wolframite-type MgMoO₄ (P2/c), (001) facet, d_slab = 4.9 Å by r²SCAN+rVV10 -> ionization potential 8.03 eV
SrTiO₃ (P2₁/m), (100) facet, d_slab = 21.5 Å by PBEsol -> electron affinity χ 2.19 eV [experiment: SrTiO3 (Pm-3m): electron affinity = 3.9 eV]
Ta₂W₄PS₉Se₂ (P1), intermediate pair by OFR2 (remark: doubtful: it includes the strain energy of another functional's geometry) -> pair interaction energy E_int (negative values indicate attraction) -0.019 eV
TiNbCo5Al (Pmm2), neutral Nb-on-Ti antisite, 32-atom cell by r2SCAN -> mean density of states in a window of roughly ±0.4 eV centred on EF 0.707 states/eV per atom